Relaxed structures from a DFT study of AlH3(N(CH3)3) adsorbed on Al-terminated Al3Ta(110) precovered with 7.2 Cl per nm²

They can include metastable forms and reference structures, such as a clean host or a free molecule. Learned potentials proposed many of the starting structures, and made any amorphous part.

A slab (Al66Cl10Ta18), relaxed in rev-vdW-DF2 with the first 48 atoms held:
94
Lattice="10.8783 0 0 -2.7196 12.8247 0 0 0 25" pbc="T T F"
Al 1.36 2.138 6
Al 4.079 2.138 6
Al 6.799 2.138 6
Al 9.518 2.138 6
Al -1.36 6.412 6
Al 1.36 6.412 6
Al 4.079 6.412 6
Al 6.799 6.412 6
Al -1.36 10.687 6
Al 1.36 10.687 6
Al 4.079 10.687 6
Al 6.799 10.687 6
Al 0 0 7.36
Ta 2.72 0 7.36
Al 5.439 0 7.36
Ta 8.159 0 7.36
Ta 0 4.275 7.36
Al 2.72 4.275 7.36
Ta 5.439 4.275 7.36
Al 8.159 4.275 7.36
Al 0 8.55 7.36
Ta 2.72 8.55 7.36
Al 5.439 8.55 7.36
Ta 8.159 8.55 7.36
Al 1.36 2.138 8.72
Al 4.079 2.138 8.72
Al 6.799 2.138 8.72
Al 9.518 2.138 8.72
Al -1.36 6.412 8.72
Al 1.36 6.412 8.72
Al 4.079 6.412 8.72
Al 6.799 6.412 8.72
Al -1.36 10.687 8.72
Al 1.36 10.687 8.72
Al 4.079 10.687 8.72
Al 6.799 10.687 8.72
Ta 0 0 10.079
Al 2.72 0 10.079
Ta 5.439 0 10.079
Al 8.159 0 10.079
Al 0 4.275 10.079
Ta 2.72 4.275 10.079
Al 5.439 4.275 10.079
Ta 8.159 4.275 10.079
Ta 0 8.55 10.079
Al 2.72 8.55 10.079
Ta 5.439 8.55 10.079
Al 8.159 8.55 10.079
Al 4.075 2.13 11.414
Al 6.808 2.127 11.414
Al -1.359 6.423 11.436
Al 1.345 6.438 11.404
Al 6.81 6.385 11.416
Al -1.351 10.666 11.422
Al 6.782 10.661 11.428
Al 4.079 6.401 11.464
Al 1.371 10.68 11.457
Al 4.067 10.676 11.46
Al 1.369 2.183 11.58
Al 9.521 2.17 11.561
Ta 5.451 4.241 12.739
Ta -0.004 4.391 12.709
Ta 8.153 8.521 12.717
Ta 2.715 8.55 12.748
Ta -0.005 12.793 12.751
Ta 5.445 12.795 12.753
Al 8.171 4.264 12.93
Al -0.003 8.54 12.921
Al 8.158 12.796 12.852
Al 2.727 4.293 12.964
Al 5.426 8.52 12.993
Al 2.721 12.785 12.972
Al 4.075 2.127 14.088
Al 6.807 2.126 14.086
Al 1.393 6.435 14.111
Al 6.765 6.392 14.111
Al -1.396 10.632 14.115
Al 6.823 10.631 14.118
Al 4.085 6.411 14.266
Al 9.494 6.417 14.279
Al 1.328 10.665 14.27
Al 4.116 10.663 14.273
Al 1.635 1.024 14.941
Al 9.245 1.02 14.944
Cl 0 2.922 14.88
Cl 7.853 6.017 16.081
Cl 0.225 6.734 16.061
Cl -0.381 10.24 16.107
Cl 5.825 10.15 16.107
Cl 2.73 11.313 16.059
Cl 3.087 2.171 16.299
Cl 7.787 2.156 16.304
Cl 3.909 6.244 16.428
Cl -0.002 0.246 16.489

A slab (Al66Cl10Ta18), relaxed in rev-vdW-DF2 with the first 48 atoms held:
94
Lattice="10.8783 0 0 -2.7196 12.8247 0 0 0 25" pbc="T T F"
Al 1.36 2.138 6
Al 4.079 2.138 6
Al 6.799 2.138 6
Al 9.518 2.138 6
Al -1.36 6.412 6
Al 1.36 6.412 6
Al 4.079 6.412 6
Al 6.799 6.412 6
Al -1.36 10.687 6
Al 1.36 10.687 6
Al 4.079 10.687 6
Al 6.799 10.687 6
Al 0 0 7.36
Ta 2.72 0 7.36
Al 5.439 0 7.36
Ta 8.159 0 7.36
Ta 0 4.275 7.36
Al 2.72 4.275 7.36
Ta 5.439 4.275 7.36
Al 8.159 4.275 7.36
Al 0 8.55 7.36
Ta 2.72 8.55 7.36
Al 5.439 8.55 7.36
Ta 8.159 8.55 7.36
Al 1.36 2.138 8.72
Al 4.079 2.138 8.72
Al 6.799 2.138 8.72
Al 9.518 2.138 8.72
Al -1.36 6.412 8.72
Al 1.36 6.412 8.72
Al 4.079 6.412 8.72
Al 6.799 6.412 8.72
Al -1.36 10.687 8.72
Al 1.36 10.687 8.72
Al 4.079 10.687 8.72
Al 6.799 10.687 8.72
Ta 0 0 10.079
Al 2.72 0 10.079
Ta 5.439 0 10.079
Al 8.159 0 10.079
Al 0 4.275 10.079
Ta 2.72 4.275 10.079
Al 5.439 4.275 10.079
Ta 8.159 4.275 10.079
Ta 0 8.55 10.079
Al 2.72 8.55 10.079
Ta 5.439 8.55 10.079
Al 8.159 8.55 10.079
Al 1.368 2.135 11.416
Al 6.792 2.141 11.396
Al 9.511 2.159 11.442
Al 4.069 6.388 11.423
Al 6.817 6.381 11.429
Al -1.376 10.688 11.417
Al 1.369 10.681 11.415
Al 4.082 2.116 11.456
Al -1.348 6.4 11.462
Al 1.348 6.405 11.456
Al 4.083 10.715 11.57
Al 6.795 10.726 11.581
Ta 8.145 0.111 12.704
Ta 5.435 4.239 12.722
Ta 0.01 4.275 12.746
Ta -0.002 12.803 12.744
Ta 2.726 8.517 12.752
Ta 8.151 8.514 12.758
Al 2.72 4.27 12.93
Al 5.439 8.521 12.851
Al 2.711 12.802 12.925
Al 10.872 0.007 12.972
Al 8.168 4.231 12.963
Al 0 8.502 12.975
Al 6.794 2.117 14.1
Al 1.331 2.156 14.107
Al 4.111 6.361 14.119
Al 6.768 6.363 14.118
Al -1.362 10.662 14.089
Al 1.36 10.665 14.09
Al 4.07 2.137 14.303
Al 9.52 2.118 14.254
Al 1.391 6.386 14.275
Al 9.487 6.375 14.281
Al 3.811 9.581 14.939
Al 7.067 9.581 14.941
Cl 5.425 11.473 14.889
Cl 5.679 1.726 16.072
Cl 2.429 2.438 16.087
Cl 7.792 5.85 16.087
Cl 3.099 5.955 16.111
Cl -0.007 7.054 16.061
Cl 2.336 10.7 16.303
Cl 8.522 10.739 16.294
Cl 9.463 2.137 16.428
Cl 5.445 8.795 16.49

A slab (Al66Cl10Ta18), relaxed in rev-vdW-DF2 with the first 48 atoms held:
94
Lattice="10.8783 0 0 -2.7196 12.8247 0 0 0 25" pbc="T T F"
Al 1.36 2.138 6
Al 4.079 2.138 6
Al 6.799 2.138 6
Al 9.518 2.138 6
Al -1.36 6.412 6
Al 1.36 6.412 6
Al 4.079 6.412 6
Al 6.799 6.412 6
Al -1.36 10.687 6
Al 1.36 10.687 6
Al 4.079 10.687 6
Al 6.799 10.687 6
Al 0 0 7.36
Ta 2.72 0 7.36
Al 5.439 0 7.36
Ta 8.159 0 7.36
Ta 0 4.275 7.36
Al 2.72 4.275 7.36
Ta 5.439 4.275 7.36
Al 8.159 4.275 7.36
Al 0 8.55 7.36
Ta 2.72 8.55 7.36
Al 5.439 8.55 7.36
Ta 8.159 8.55 7.36
Al 1.36 2.138 8.72
Al 4.079 2.138 8.72
Al 6.799 2.138 8.72
Al 9.518 2.138 8.72
Al -1.36 6.412 8.72
Al 1.36 6.412 8.72
Al 4.079 6.412 8.72
Al 6.799 6.412 8.72
Al -1.36 10.687 8.72
Al 1.36 10.687 8.72
Al 4.079 10.687 8.72
Al 6.799 10.687 8.72
Ta 0 0 10.079
Al 2.72 0 10.079
Ta 5.439 0 10.079
Al 8.159 0 10.079
Al 0 4.275 10.079
Ta 2.72 4.275 10.079
Al 5.439 4.275 10.079
Ta 8.159 4.275 10.079
Ta 0 8.55 10.079
Al 2.72 8.55 10.079
Ta 5.439 8.55 10.079
Al 8.159 8.55 10.079
Al 4.071 2.155 11.422
Al 6.807 2.158 11.43
Al -1.351 6.429 11.418
Al 1.365 6.393 11.439
Al 4.07 6.398 11.401
Al -1.351 10.697 11.411
Al 6.792 10.696 11.413
Al 1.349 2.148 11.454
Al 9.521 2.153 11.457
Al 6.794 6.437 11.458
Al 4.086 10.644 11.578
Al 1.362 10.656 11.559
Ta 2.726 0.032 12.749
Ta 5.436 4.299 12.716
Ta 2.718 8.437 12.707
Ta 8.165 8.588 12.737
Ta 8.151 0.028 12.753
Ta -0.005 4.276 12.76
Al 5.441 0.038 12.856
Al 2.699 4.285 12.931
Al 0.012 8.566 12.923
Al -0.003 0.036 12.961
Al 8.164 4.301 13.006
Al 5.445 8.531 12.965
Al 4.114 2.205 14.113
Al 6.767 2.208 14.128
Al 4.118 6.378 14.111
Al 9.475 6.451 14.103
Al -1.353 10.701 14.085
Al 6.792 10.696 14.086
Al 1.394 2.138 14.271
Al 9.468 2.136 14.267
Al 1.345 6.434 14.276
Al 6.804 6.405 14.262
Cl 2.717 9.902 14.878
Al 1.088 11.806 14.941
Al 4.351 11.802 14.943
Cl -0.018 1.5 16.052
Cl 3.081 2.569 16.106
Cl 7.771 2.644 16.122
Cl 2.946 6.122 16.065
Cl -0.307 6.779 16.073
Cl -0.373 10.674 16.301
Cl 5.806 10.653 16.297
Cl 6.614 6.623 16.418
Cl 2.721 12.575 16.492

A slab (Al66Cl10Ta18), relaxed in rev-vdW-DF2 with the first 48 atoms held:
94
Lattice="10.8783 0 0 -2.7196 12.8247 0 0 0 25" pbc="T T F"
Al 1.36 2.138 6
Al 4.079 2.138 6
Al 6.799 2.138 6
Al 9.518 2.138 6
Al -1.36 6.412 6
Al 1.36 6.412 6
Al 4.079 6.412 6
Al 6.799 6.412 6
Al -1.36 10.687 6
Al 1.36 10.687 6
Al 4.079 10.687 6
Al 6.799 10.687 6
Al 0 0 7.36
Ta 2.72 0 7.36
Al 5.439 0 7.36
Ta 8.159 0 7.36
Ta 0 4.275 7.36
Al 2.72 4.275 7.36
Ta 5.439 4.275 7.36
Al 8.159 4.275 7.36
Al 0 8.55 7.36
Ta 2.72 8.55 7.36
Al 5.439 8.55 7.36
Ta 8.159 8.55 7.36
Al 1.36 2.138 8.72
Al 4.079 2.138 8.72
Al 6.799 2.138 8.72
Al 9.518 2.138 8.72
Al -1.36 6.412 8.72
Al 1.36 6.412 8.72
Al 4.079 6.412 8.72
Al 6.799 6.412 8.72
Al -1.36 10.687 8.72
Al 1.36 10.687 8.72
Al 4.079 10.687 8.72
Al 6.799 10.687 8.72
Ta 0 0 10.079
Al 2.72 0 10.079
Ta 5.439 0 10.079
Al 8.159 0 10.079
Al 0 4.275 10.079
Ta 2.72 4.275 10.079
Al 5.439 4.275 10.079
Ta 8.159 4.275 10.079
Ta 0 8.55 10.079
Al 2.72 8.55 10.079
Ta 5.439 8.55 10.079
Al 8.159 8.55 10.079
Al 4.07 2.127 11.41
Al 6.805 2.129 11.412
Al -1.351 6.426 11.401
Al 1.354 6.432 11.439
Al 4.071 6.396 11.419
Al -1.351 10.67 11.422
Al 6.79 10.667 11.43
Al 6.803 6.388 11.458
Al 1.37 10.677 11.455
Al 4.075 10.673 11.457
Al 1.357 2.169 11.56
Al 9.511 2.18 11.578
Ta 5.432 4.235 12.737
Ta 0.001 4.388 12.706
Ta 8.161 8.526 12.716
Ta -0.007 12.793 12.748
Ta 2.724 8.55 12.762
Ta 5.445 12.797 12.751
Al 2.707 4.261 12.922
Al 0.02 8.538 12.932
Al 8.154 12.78 12.856
Al 8.152 4.295 12.965
Al 5.432 8.524 13.008
Al 2.721 12.787 12.958
Al 4.072 2.123 14.082
Al 6.806 2.128 14.084
Al 4.122 6.372 14.105
Al 9.477 6.446 14.111
Al -1.396 10.617 14.111
Al 6.827 10.614 14.128
Al 1.372 6.39 14.276
Al 6.792 6.419 14.261
Al 1.323 10.687 14.274
Al 4.126 10.687 14.27
Al 1.632 1.026 14.937
Al 9.246 1.028 14.94
Cl 0.008 2.926 14.877
Cl 3.022 6.038 16.072
Cl -0.231 6.704 16.064
Cl 5.819 10.203 16.128
Cl -0.366 10.257 16.107
Cl 2.732 11.337 16.052
Cl 3.096 2.15 16.3
Cl 7.795 2.178 16.294
Cl 6.977 6.211 16.42
Cl -0.001 0.251 16.486

A slab (Al67C3Cl10H12NTa18), relaxed in rev-vdW-DF2 with the first 48 atoms held:
111
Lattice="10.8783 0 0 -2.7196 12.8247 0 0 0 30" pbc="T T F"
Al 1.36 2.138 6
Al 4.079 2.138 6
Al 6.799 2.138 6
Al 9.518 2.138 6
Al -1.36 6.412 6
Al 1.36 6.412 6
Al 4.079 6.412 6
Al 6.799 6.412 6
Al -1.36 10.687 6
Al 1.36 10.687 6
Al 4.079 10.687 6
Al 6.799 10.687 6
Al 0 0 7.36
Ta 2.72 0 7.36
Al 5.439 0 7.36
Ta 8.159 0 7.36
Ta 0 4.275 7.36
Al 2.72 4.275 7.36
Ta 5.439 4.275 7.36
Al 8.159 4.275 7.36
Al 0 8.55 7.36
Ta 2.72 8.55 7.36
Al 5.439 8.55 7.36
Ta 8.159 8.55 7.36
Al 1.36 2.138 8.72
Al 4.079 2.138 8.72
Al 6.799 2.138 8.72
Al 9.518 2.138 8.72
Al -1.36 6.412 8.72
Al 1.36 6.412 8.72
Al 4.079 6.412 8.72
Al 6.799 6.412 8.72
Al -1.36 10.687 8.72
Al 1.36 10.687 8.72
Al 4.079 10.687 8.72
Al 6.799 10.687 8.72
Ta 0 0 10.079
Al 2.72 0 10.079
Ta 5.439 0 10.079
Al 8.159 0 10.079
Al 0 4.275 10.079
Ta 2.72 4.275 10.079
Al 5.439 4.275 10.079
Ta 8.159 4.275 10.079
Ta 0 8.55 10.079
Al 2.72 8.55 10.079
Ta 5.439 8.55 10.079
Al 8.159 8.55 10.079
Al 4.046 2.14 11.425
Al 6.75 2.121 11.41
Al 9.486 2.15 11.399
Al 1.348 2.156 11.404
Al 1.38 6.397 11.41
Al 4.109 6.385 11.426
Al 9.496 6.403 11.401
Al -1.335 10.728 11.44
Al 4.068 10.685 11.395
Al 6.808 10.697 11.418
Al 6.794 6.387 11.603
Al 1.362 10.718 11.569
Ta 2.688 0.079 12.745
Ta 5.405 12.818 12.709
Ta 5.381 4.202 12.768
Ta 2.731 8.535 12.762
Ta 8.171 8.601 12.766
Al 5.419 0.001 12.886
Al 2.681 4.265 12.921
Al 0.018 8.633 12.93
Al 5.431 8.573 12.915
Al 8.14 12.809 12.905
Ta -0.065 4.252 12.969
Al 8.111 4.254 12.993
Al 9.452 1.952 14.069
Al 1.351 2.077 14.098
Al 6.797 2.09 14.127
Al 1.296 6.475 14.098
Al 3.96 6.474 14.083
Al 9.468 6.551 14.064
Al -1.489 10.661 14.148
Al 4.072 10.727 14.068
Al 6.719 10.797 14.13
Al 4.083 2.146 14.223
H 0.129 4.285 14.871
Al 7.101 7.716 14.969
Cl 5.749 5.503 15.124
Al 1.823 9.454 15.093
Cl 0.353 11.665 15.069
H 9.443 6.16 15.721
H 7.926 4.174 15.918
Al 9.507 4.375 15.887
Cl 5.777 1.689 16.126
Cl 2.48 2.411 16.095
Cl 2.525 6.014 16.05
Cl 8.034 11.221 16.052
Cl 9.828 1.965 16.346
Cl 3.412 10.69 16.316
Cl 0.507 8.864 16.718
Cl 6.713 8.021 17.054
H 0.036 6.587 17.682
H 1.188 4.446 17.809
N -0.92 4.702 17.902
H 9.139 6.675 17.868
C -0.829 6.16 18.199
H 0.282 2.982 18.286
C 0.339 4.07 18.392
H 7.882 4.663 18.36
H 8.701 3.079 18.486
C 8.803 4.154 18.673
H -0.709 6.299 19.286
H 0.481 4.329 19.453
H 8.975 4.33 19.747

A slab (Al67C3Cl10H12NTa18), relaxed in rev-vdW-DF2 with the first 48 atoms held:
111
Lattice="10.8783 0 0 -2.7196 12.8247 0 0 0 30" pbc="T T F"
Al 1.36 2.138 6
Al 4.079 2.138 6
Al 6.799 2.138 6
Al 9.518 2.138 6
Al -1.36 6.412 6
Al 1.36 6.412 6
Al 4.079 6.412 6
Al 6.799 6.412 6
Al -1.36 10.687 6
Al 1.36 10.687 6
Al 4.079 10.687 6
Al 6.799 10.687 6
Al 0 0 7.36
Ta 2.72 0 7.36
Al 5.439 0 7.36
Ta 8.159 0 7.36
Ta 0 4.275 7.36
Al 2.72 4.275 7.36
Ta 5.439 4.275 7.36
Al 8.159 4.275 7.36
Al 0 8.55 7.36
Ta 2.72 8.55 7.36
Al 5.439 8.55 7.36
Ta 8.159 8.55 7.36
Al 1.36 2.138 8.72
Al 4.079 2.138 8.72
Al 6.799 2.138 8.72
Al 9.518 2.138 8.72
Al -1.36 6.412 8.72
Al 1.36 6.412 8.72
Al 4.079 6.412 8.72
Al 6.799 6.412 8.72
Al -1.36 10.687 8.72
Al 1.36 10.687 8.72
Al 4.079 10.687 8.72
Al 6.799 10.687 8.72
Ta 0 0 10.079
Al 2.72 0 10.079
Ta 5.439 0 10.079
Al 8.159 0 10.079
Al 0 4.275 10.079
Ta 2.72 4.275 10.079
Al 5.439 4.275 10.079
Ta 8.159 4.275 10.079
Ta 0 8.55 10.079
Al 2.72 8.55 10.079
Ta 5.439 8.55 10.079
Al 8.159 8.55 10.079
Al 9.485 2.12 11.438
Al 4.074 2.162 11.412
Al -1.355 6.412 11.413
Al 1.387 6.4 11.398
Al 4.08 6.415 11.393
Al 6.796 6.429 11.413
Al -1.334 10.705 11.399
Al 4.076 10.665 11.414
Al 6.795 10.685 11.414
Al 1.339 2.145 11.479
Al 6.785 2.14 11.627
Al 1.38 10.687 11.556
Ta 2.768 8.503 12.722
Ta 8.185 8.586 12.715
Ta 5.452 12.754 12.746
Ta 2.752 0.045 12.751
Ta 5.418 4.366 12.813
Al 2.696 4.304 12.876
Al 5.463 8.613 12.911
Al 0.036 8.653 12.92
Al -2.697 12.723 12.915
Al 2.728 12.751 12.879
Ta -0.055 4.235 13.042
Al 8.11 4.343 12.956
Al 9.562 1.969 14.092
Al 4.26 2.232 14.066
Al 4.06 6.439 14.064
Al 1.341 6.516 14.093
Al 6.824 6.637 14.115
Al -1.353 6.664 14.095
Al 6.894 10.637 14.141
Al -1.326 10.686 14.086
Al 4.229 10.731 14.145
Al 1.479 1.95 14.25
H 0.458 4.349 14.848
Cl 7.72 1.166 15.083
Cl 2.413 9.762 15.078
Al 0.895 12.053 15.107
Al 6.234 4.13 15.395
Al 9.617 4.487 15.572
H 8.002 4.064 15.82
H 9.502 6.213 15.759
Cl 2.903 2.703 15.943
Cl -0.029 1.215 15.983
Cl 2.621 6.301 16.069
Cl 5.641 10.394 16.111
Cl -0.665 10.7 16.326
Cl 6.431 6.524 16.371
Cl 2.157 12.704 16.722
Cl 5.703 3.368 17.352
H 1.236 4.763 17.473
H 0.811 3.034 17.642
N -0.851 4.352 17.612
H 9.358 2.335 17.8
H -0.521 6.446 17.853
C 0.565 4.05 17.963
H 8.642 5.939 17.965
H 8.1 3.571 18.096
C 9.154 3.316 18.245
C 9.674 5.671 18.222
H 0.687 4.126 19.056
H 9.377 3.278 19.323
H -1.107 5.589 19.316

A slab (Al67C3Cl10H12NTa18), relaxed in rev-vdW-DF2 with the first 48 atoms held:
111
Lattice="10.8783 0 0 -2.7196 12.8247 0 0 0 30" pbc="T T F"
Al 1.36 2.138 6
Al 4.079 2.138 6
Al 6.799 2.138 6
Al 9.518 2.138 6
Al -1.36 6.412 6
Al 1.36 6.412 6
Al 4.079 6.412 6
Al 6.799 6.412 6
Al -1.36 10.687 6
Al 1.36 10.687 6
Al 4.079 10.687 6
Al 6.799 10.687 6
Al 0 0 7.36
Ta 2.72 0 7.36
Al 5.439 0 7.36
Ta 8.159 0 7.36
Ta 0 4.275 7.36
Al 2.72 4.275 7.36
Ta 5.439 4.275 7.36
Al 8.159 4.275 7.36
Al 0 8.55 7.36
Ta 2.72 8.55 7.36
Al 5.439 8.55 7.36
Ta 8.159 8.55 7.36
Al 1.36 2.138 8.72
Al 4.079 2.138 8.72
Al 6.799 2.138 8.72
Al 9.518 2.138 8.72
Al -1.36 6.412 8.72
Al 1.36 6.412 8.72
Al 4.079 6.412 8.72
Al 6.799 6.412 8.72
Al -1.36 10.687 8.72
Al 1.36 10.687 8.72
Al 4.079 10.687 8.72
Al 6.799 10.687 8.72
Ta 0 0 10.079
Al 2.72 0 10.079
Ta 5.439 0 10.079
Al 8.159 0 10.079
Al 0 4.275 10.079
Ta 2.72 4.275 10.079
Al 5.439 4.275 10.079
Ta 8.159 4.275 10.079
Ta 0 8.55 10.079
Al 2.72 8.55 10.079
Ta 5.439 8.55 10.079
Al 8.159 8.55 10.079
Al 4.068 2.122 11.409
Al 6.805 2.147 11.432
Al 9.518 2.161 11.424
Al -1.352 6.39 11.443
Al 4.062 6.388 11.405
Al -1.373 10.682 11.406
Al 1.383 10.697 11.407
Al 1.355 2.133 11.467
Al 1.353 6.393 11.476
Al 6.803 6.386 11.451
Al 4.093 10.721 11.569
Al 6.785 10.705 11.56
Ta 8.165 0.114 12.698
Ta 5.43 4.231 12.711
Ta 2.745 8.538 12.734
Ta -0.002 12.801 12.73
Ta 8.147 8.507 12.777
Al 2.736 4.277 12.924
Al 8.151 4.285 12.913
Al 5.444 8.481 12.881
Al 0.02 8.6 12.905
Al 8.156 12.716 12.884
Al 2.723 12.791 12.946
Ta 0.031 4.267 13.001
Al 9.479 2.002 14.147
Al 4.117 2.145 14.107
Al 4.123 6.341 14.083
Al -1.351 10.663 14.098
Al 1.349 10.683 14.087
Al 1.426 1.957 14.249
Al 6.766 2.058 14.232
Al 6.759 6.306 14.247
Al -1.374 6.595 14.187
Al 1.457 6.608 14.276
H 0.494 4.253 14.859
Al 3.812 9.64 14.912
Cl 5.463 11.507 14.878
Al 7.054 9.59 14.951
H 8.704 2.997 15.565
Al 9.735 4.31 15.61
H 9.028 5.807 15.685
Cl -0.06 1.211 15.988
Cl 0.178 7.535 15.995
Cl 2.962 2.486 16.067
Cl 3.043 5.987 16.085
Cl 2.329 10.757 16.284
Cl 6.327 1.64 16.363
Cl 6.567 5.807 16.419
Cl 8.573 10.582 16.36
Cl 5.378 8.923 16.521
H 0.784 2.925 17.741
N -0.872 4.26 17.674
H 1.218 4.66 17.672
H 9.291 2.247 17.804
H 8.031 3.505 17.944
H 8.643 5.873 17.984
H -0.502 6.324 18.044
C 0.519 3.926 18.094
C 9.059 3.234 18.216
C 9.641 5.562 18.315
H 0.581 3.954 19.194
H 9.159 3.209 19.313
H 9.643 5.42 19.407

A slab (Al67C3Cl10H12NTa18), relaxed in rev-vdW-DF2 with the first 48 atoms held:
111
Lattice="10.8783 0 0 -2.7196 12.8247 0 0 0 30" pbc="T T F"
Al 1.36 2.138 6
Al 4.079 2.138 6
Al 6.799 2.138 6
Al 9.518 2.138 6
Al -1.36 6.412 6
Al 1.36 6.412 6
Al 4.079 6.412 6
Al 6.799 6.412 6
Al -1.36 10.687 6
Al 1.36 10.687 6
Al 4.079 10.687 6
Al 6.799 10.687 6
Al 0 0 7.36
Ta 2.72 0 7.36
Al 5.439 0 7.36
Ta 8.159 0 7.36
Ta 0 4.275 7.36
Al 2.72 4.275 7.36
Ta 5.439 4.275 7.36
Al 8.159 4.275 7.36
Al 0 8.55 7.36
Ta 2.72 8.55 7.36
Al 5.439 8.55 7.36
Ta 8.159 8.55 7.36
Al 1.36 2.138 8.72
Al 4.079 2.138 8.72
Al 6.799 2.138 8.72
Al 9.518 2.138 8.72
Al -1.36 6.412 8.72
Al 1.36 6.412 8.72
Al 4.079 6.412 8.72
Al 6.799 6.412 8.72
Al -1.36 10.687 8.72
Al 1.36 10.687 8.72
Al 4.079 10.687 8.72
Al 6.799 10.687 8.72
Ta 0 0 10.079
Al 2.72 0 10.079
Ta 5.439 0 10.079
Al 8.159 0 10.079
Al 0 4.275 10.079
Ta 2.72 4.275 10.079
Al 5.439 4.275 10.079
Ta 8.159 4.275 10.079
Ta 0 8.55 10.079
Al 2.72 8.55 10.079
Ta 5.439 8.55 10.079
Al 8.159 8.55 10.079
Al 4.059 2.142 11.397
Al 6.81 2.153 11.401
Al 1.347 6.406 11.382
Al 4.068 6.396 11.42
Al 6.783 6.432 11.422
Al -1.354 10.688 11.418
Al 6.793 10.687 11.407
Al 9.555 2.169 11.451
Al 9.51 6.436 11.459
Al 1.357 2.166 11.58
Al 1.358 10.624 11.574
Al 4.079 10.644 11.558
Ta 5.42 4.294 12.72
Ta 2.725 8.416 12.702
Ta 8.144 8.577 12.733
Ta 8.164 0.006 12.768
Ta -0.029 4.366 12.758
Ta 0.011 12.819 12.834
Al 5.444 0.014 12.863
Al 2.717 4.33 12.857
Al 0.001 8.523 12.924
Al 5.432 8.543 12.915
Al 0.003 0.032 12.956
Al 8.134 4.29 13.136
Al 9.398 2.088 14.131
Al 4.063 2.233 14.051
Al 6.72 2.153 14.05
Al 1.347 6.435 14.103
Al 6.823 6.437 14.13
Al -1.367 10.607 14.097
Al 6.81 10.665 14.08
Al 4.105 6.403 14.243
Al 9.491 6.461 14.252
Cl 2.824 9.804 14.884
Al 1.168 11.564 14.873
Al 4.381 11.751 14.936
Cl 0.472 3.172 15.049
Al 1.749 1.041 15.092
H 6.645 2.207 15.898
H 9.177 2.118 15.963
Cl 2.52 5.949 16.042
Cl 5.734 6.873 16.114
H 7.908 4.708 16.215
Cl -0.202 10.287 16.194
Cl 3.396 2.353 16.293
Al 7.943 3.138 16.35
Cl 5.85 10.659 16.333
Cl -0.92 6.767 16.401
Cl 2.747 12.404 16.527
Cl 0.611 0.337 16.816
H 8.889 0.923 18.215
N 8.046 2.865 18.337
H 10.165 2.967 18.322
H 7.105 0.965 18.388
H 9.338 4.553 18.437
H 5.952 3.093 18.605
H 6.891 4.618 18.649
C 8.047 1.427 18.711
C 9.32 3.507 18.771
C 6.884 3.562 18.952
H 8.15 1.323 19.803
H 9.402 3.464 19.869
H 6.941 3.491 20.051

A slab (Al67C3Cl10H12NTa18), relaxed in rev-vdW-DF2 with the first 48 atoms held:
111
Lattice="10.8783 0 0 -2.7196 12.8247 0 0 0 30" pbc="T T F"
Al 1.36 2.138 6
Al 4.079 2.138 6
Al 6.799 2.138 6
Al 9.518 2.138 6
Al -1.36 6.412 6
Al 1.36 6.412 6
Al 4.079 6.412 6
Al 6.799 6.412 6
Al -1.36 10.687 6
Al 1.36 10.687 6
Al 4.079 10.687 6
Al 6.799 10.687 6
Al 0 0 7.36
Ta 2.72 0 7.36
Al 5.439 0 7.36
Ta 8.159 0 7.36
Ta 0 4.275 7.36
Al 2.72 4.275 7.36
Ta 5.439 4.275 7.36
Al 8.159 4.275 7.36
Al 0 8.55 7.36
Ta 2.72 8.55 7.36
Al 5.439 8.55 7.36
Ta 8.159 8.55 7.36
Al 1.36 2.138 8.72
Al 4.079 2.138 8.72
Al 6.799 2.138 8.72
Al 9.518 2.138 8.72
Al -1.36 6.412 8.72
Al 1.36 6.412 8.72
Al 4.079 6.412 8.72
Al 6.799 6.412 8.72
Al -1.36 10.687 8.72
Al 1.36 10.687 8.72
Al 4.079 10.687 8.72
Al 6.799 10.687 8.72
Ta 0 0 10.079
Al 2.72 0 10.079
Ta 5.439 0 10.079
Al 8.159 0 10.079
Al 0 4.275 10.079
Ta 2.72 4.275 10.079
Al 5.439 4.275 10.079
Ta 8.159 4.275 10.079
Ta 0 8.55 10.079
Al 2.72 8.55 10.079
Ta 5.439 8.55 10.079
Al 8.159 8.55 10.079
Al 1.389 2.097 11.45
Al 6.786 2.132 11.407
Al 9.535 2.112 11.427
Al 1.354 6.417 11.411
Al 4.09 6.416 11.419
Al -1.377 10.691 11.426
Al 1.335 10.67 11.377
Al 4.066 10.683 11.418
Al 6.786 10.7 11.414
Al 4.073 2.102 11.589
Al -1.366 6.454 11.578
Al 6.807 6.466 11.579
Ta 8.146 8.677 12.705
Ta 5.408 12.804 12.723
Ta 0.015 4.253 12.762
Ta 5.455 4.284 12.828
Ta 2.719 8.558 12.771
Ta -0.04 12.737 12.752
Al 2.726 4.242 12.947
Al 8.178 4.235 12.859
Al -0.018 8.552 12.949
Al 5.441 8.58 12.935
Al 2.699 12.803 12.886
Al 8.13 12.759 12.969
Al 1.356 10.655 14.049
Al 9.419 2.039 14.126
Al 6.777 2.064 14.066
Al 1.194 2.194 14.143
Al 1.383 6.412 14.082
Al 4.088 6.47 14.095
Al -1.375 10.665 14.23
Al 6.751 10.653 14.198
Al 4.056 10.774 14.169
Al -1.04 5.301 14.943
Al 6.65 5.508 14.86
Cl 8.263 7.271 14.892
Cl 2.997 1.145 15.099
Al 4.425 3.276 15.08
H 1.211 10.725 15.808
H 3.623 11.437 15.939
Cl -0.191 1.741 16.084
Cl 5.287 6.714 16.233
Cl 6.003 1.93 16.276
Cl 0.387 6.463 16.339
Cl 6.125 10.304 16.319
Cl -1.398 10.711 16.44
Cl 8.217 4.604 16.486
H 2.328 8.422 16.618
Cl 3.224 4.007 16.732
Al 2.264 11.409 16.87
H 4.005 8.919 17.015
C 3.017 8.689 17.43
H 1.786 12.601 17.787
H 0.479 9.258 17.992
H 3.098 7.84 18.129
N 2.503 9.888 18.14
H 4.444 10.532 18.709
C 1.188 9.577 18.768
C 3.48 10.304 19.184
H 0.797 10.475 19.263
H 1.317 8.771 19.508
H 3.102 11.193 19.704
H 3.618 9.484 19.907
